DFT results

rutile-type TiO<sub>2</sub> with 2 Sc and 1 W substituted on the Ti sublattice per 8-formula-unit cell, lowest arrangement found, stress-free, space group Imm2
functional: DD-PBE0 on r2SCAN+rVV10 geometries
remark: not checked against measurements
computed band-gap energy: 3.25 eV

the gas-phase reaction WBr3 → WBr2 + Br
functional: rev-vdW-DF2//PBE0-D3(BJ)
remark: not checked against measurements; a ground state's spin is unsure
molar reaction enthalpy at 298 K: 379.3 kJ/mol

beta-Si<sub>3</sub>N<sub>4</sub>, Hg on the Si site, in its lowest form at each charge
functional: HSE06
remark: the supercell may bias an open shell's anisotropy; not checked against measurements
rate of change of formation energy with (001) in-plane biaxial tensile strain at charge 0: -373 meV/%
strain derivative of the defect formation energy for uniaxial stress along [100] (tensile strain positive), charge state 0, minimum over defect orientations: -197 meV/%
dE_f/dε for uniaxial stress ∥ [100] (ε > 0 in tension, q = 0, max. over orientations): -19 meV/%

monoclinic HfO2(001) between Ti3AlC(001) electrodes, Al atom (bonded to 8 Ti at 2.65 to 2.84 Å; in the electrode's outer plane) in a stack
functional: PBEsol ΔSCF on r2SCAN geometries
remark: atoms' shifts narrowly missed their lab check; one small model of the interface; the stack's own moments are left out; the frozen core made Al's shifts 12% off in test molecules
Al 2p CLS vs. mean BE inside the electrode: -0.43 eV
initial-state contribution to the Al 2p core-level shift relative to the mean line inside the electrode: -0.30 eV
final-state (screening) contribution to the Al 2p binding-energy shift, referenced to the electrode-interior average: -0.13 eV

Si(100)-(2×1) with H-Si-Si-H surface dimers (one H per dimer atom), trimethoxy(propyl)silane adsorbed, 1.18 nm² cell
functional: transition-state theory on ωB97M-V//r2SCAN+rVV10
remark: not checked against measurements
log10 of the molecular desorption rate constant in s⁻¹ at 150 °C: 11.9

α-Al<sub>2</sub>O<sub>3</sub>, vacancy–Si defect pair (V<sub>Al</sub>–Si<sub>Al</sub>), charge 0, spin 1, about C1 symmetry, nucleus: Al with 6 O at 1.84 to 1.99 Å, 1.87 Å from the atom with the most spin, mean of 2 alike
functional: PBEsol on HSE06 geometries
²⁷Al nuclear quadrupole coupling constant (NQCC): -1.64 MHz
Voronoi atomic spin population ρ: -0.003 electrons

As-terminated In<sub>0.5</sub>Ga<sub>0.5</sub>As(001) capped with Al<sub>2</sub>O<sub>3</sub>, As atom (bonded to 2 Ga at 2.48 Å and 2 In at 2.63 to 2.70 Å; 3.6 Å from the defect's centre; 4.0 Å into the In0.5Ga0.5As from the interface) at O on As's site with added H (charge 0; 4.4 Å into the In0.5Ga0.5As from the interface) in a stack
functional: r2SCAN ΔSCF on HSE06 geometries
remark: atoms' shifts narrowly missed their lab check; one small model of the interface; the alloy is an ordered stand-in
As 3d binding energy minus its average over interior sites of the In<sub>0.5</sub>Ga<sub>0.5</sub>As without the defect: 0.01 eV

native oxide of Co metal (wurtzite CoO(0001) model, 5.7 bridging OH groups per nm²), reaction O-H* + Ru(EtCp)2 → O-Ru(EtCp)* + EtCpH (Ru(EtCp)2 = bis(ethylcyclopentadienyl)ruthenium) at a full inhibitor layer of acetic acid (bound by AcOH + OH* → C2H3O2* + H2O; 5.7 per nm²), less one molecule per cell,, 1.40 nm² cell
functional: rev-vdW-DF2//r2SCAN+rVV10
remark: not checked against measurements; from a constrained structure, not a true saddle; this method nearly closes the oxide's gap
transition-state energy relative to the separated reactants: 2.84 eV
surface reaction barrier starting from the adsorbed state: 3.49 eV
ΔE<sub>TS</sub>, inhibited minus uninhibited surface, each at its best site: 1.80 eV

single Rh atom adsorbed on graphene
functional: r2SCAN+rVV10
remark: this method missed its lab check on barriers
lowest-barrier direction's hop activation energy: 0.127 eV

4H-SiC, Mg–C defect pair (Mg<sub>Si</sub>–C<sub>Si</sub>), 4H polytype, charge 0, C1 but nearly Cs symmetry, local vibrational mode: the 2nd highest of 4
functional: PBEsol at r2SCAN's lattice
remark: the ground state's spin is unsure; may lie within the host's longitudinal optical band
harm. freq.: 979 1/cm

bare (0001)-oriented cobalt surface, ordered monolayer of the phosphonic acid C11H25O3P (R-PO(OH)2 → RPO3H* + ½ H2, R = undecyl), 3.81 molecules per nm², 1 per cell
functional: r2SCAN+rVV10 on rev-vdW-DF2 geometries
remark: this kind of calculation missed its lab check; such changes were mostly too negative
work-function modification Δϕ due to the coating: -1.59 eV

cubic Li<sub>2</sub>MgIn (Fm-3m)
functional: r2SCAN with spin–orbit coupling
remark: not checked against measurements
ρλ at constant λ: 11.8 ×10⁻¹⁶ Ω m²

O vacancy near the amorphous Al<sub>2</sub>O<sub>3</sub>/amorphous InGa<sub>3</sub>Zn<sub>2</sub>O<sub>8</sub> interface, 5.2 Å into the amorphous Al2O3 from interface 1, at a site bonded to 4 Al, Fermi level at the VBM of amorphous InGa3Zn2O8, against O2 molecules
functional: HSE06
remark: one site in one model; not checked against measurements
formation energy for a defect charge of +1: 2.85 eV
formation energy for a defect charge of 0: 6.47 eV

amorphous InGaZnO4 of low density (5.24 g/cm³), In atom (bonded to 5 O; to 6 O without the defect; 3.16 Å from the defect) at interstitial H (charge +1; as a hydroxyl; nearest metals Ga at 2.4 Å, Zn at 2.5 Å, In at 2.9 Å, Zn at 2.9 Å and Zn at 3.0 Å)
functional: LAK on r2SCAN geometries
remark: such values missed their lab check, which had only other elements; a learned potential made the glass; includes a lasting rearrangement of the glass
¹¹⁵In nuclear quadrupole coupling constant (C_Q): 147 MHz

interstitial O near the interface of amorphous Al2O3 on amorphous InGaZnO4, 3.9 Å into the amorphous InGaZnO4 from interface 1, bonded to 1 Ga + 2 O at charge +2, bonded to 1 Ga + 2 In at charge -2
functional: HSE06
remark: one site in one model; a metastable level; the glass itself may hold the carrier; this method missed its lab check
-1/-2 CTL referenced to the VBM of amorphous Al<sub>2</sub>O<sub>3</sub>: 1.30 eV
CTL (-1/-2) depth below the a-Al<sub>2</sub>O<sub>3</sub> CBM: 4.14 eV

gaseous SnH2Ph⁺, singlet, cation of: dihydrido(phenyl)tin
functional: ωB97X-D3(BJ)
zero-point vibrational energy (ZPVE): 2.855 eV

amorphous In-Ga oxide (In:Ga = 2:1), O atom (bonded to 3 In; to 3 In and 1 Ga without the defect; 3.97 Å from the defect) at interstitial H (charge -1; as H on metal; nearest metals In at 1.9 Å, Ga at 2.4 Å, In at 2.6 Å, Ga at 2.9 Å and In at 3.0 Å)
functional: HSE06 on r2SCAN geometries
remark: such values missed their lab check; a learned potential made the glass; usually not the lowest form at this charge
¹⁷O quadrupole coupling constant (C_Q): 2.00 MHz

gaseous BH(NMe2)2, name: bis(dimethylamino)borane
functional: CCSD(T)//ωB97X-D3(BJ)
vertical IE: 7.87 eV

CrO<sub>2</sub>F<sub>2</sub>⁻(g) → CrO<sub>2</sub>F(g) + F⁻(g)
functional: ωB97M-V//ωB97X-D3(BJ)
remark: not checked against measurements; unsure, as CCSD(T) disagrees; the double hybrid and the other functionals disagree
energy of dissociation at 0 K: 4.58 eV

Mo (110), bare, tricarbonyl(trimethylenemethane)ruthenium adsorbed on a full inhibitor layer of acetylacetone (enol) (bound by Hacac → C5H7O2* + ½ H2; 3.3 per nm²), less one molecule per cell,, 1.54 nm² cell, gas at 10 Pa
functional: transition-state theory on r2SCAN+rVV10
remark: not checked against measurements; it binds more strongly between the inhibitors; rates may be too high at low temperature; with estimated vibrations
common logarithm of the fraction of sites occupied by the intact molecule at equilibrium at 250 °C, disregarding reactions: -7.9

OH-functionalized amorphous SiO<sub>2</sub> at 4.1 OH/nm², etch step (*O)2SiF2 + CF4(g) → (*O)SiF3 + *OCF3 (CF4 breaking the Si-O back bond; once the site has reacted with 1 HF), at the Si that starts bonded to F at 1.57, F at 1.58, O at 1.60 and O at 1.61 Å, whose 1.61 Å bond breaks, 1.45 nm² cell
functional: HSE06-D3(BJ)//r2SCAN+rVV10 with a ωB97M-V cluster correction
remark: not checked against measurements; one patch of a glass that a learned potential made; one site of one small amorphous model; the surface is metastable, as it has a lower form
pre-reaction adsorption energy (negative = favorable): -0.21 eV
E<sub>rxn</sub> (product minus isolated reactants): -0.31 eV

one hydrogen atom on defect-free free-standing single-layer hexagonal BN
functional: transition-state theory on r2SCAN+rVV10
remark: not checked against measurements; bonds of the sheet break open; the atom probably desorbs more easily than it passes; rough, by a factor of ten or more; no tunnelling
log_10[k(25 °C)/s⁻¹] for crossing the sheet-penetration barrier from the site where it lands: -42.1
log10 of the prefactor for crossing the barrier through the sheet in s⁻¹ (from where it lands, 25 °C): 8.2
log_10[k(400 °C)/s⁻¹] for crossing the sheet-penetration barrier from the site where it lands: -12.4
log10 of the prefactor for crossing the barrier through the sheet in s⁻¹ (from where it lands, 400 °C): 9.9

N_O in amorphous In-Zn oxide (In:Zn = 1:1)
functional: DD-PBE0
remark: a learned potential made the glass; not checked against measurements, and a related check on crystals missed; a single hole may be bound too weakly
SD of the (+1/0) CTL over sites: 0.43 eV
SD of the (0/-1) CTL over sites: 0.27 eV
σ[ε(+1/0) − E<sub>V</sub>] over sites: 0.46 eV
σ[ε(0/-1) − E<sub>V</sub>] over sites: 0.31 eV

cubic Ru (Fm-3m), Ru-site Rh at the (111) ISF, relative to its site in the bulk
functional: RPBE on rescaled r2SCAN geometries (VASP)
remark: not checked against measurements
E<sub>seg</sub> (hexagonal stacking, 1.1 Å from the fault midplane): 0.198 eV
site energy at 3.2 Å from the fault center (cubic stacking): 0.040 eV
site energy at 5.4 Å from the fault center (cubic stacking): -0.019 eV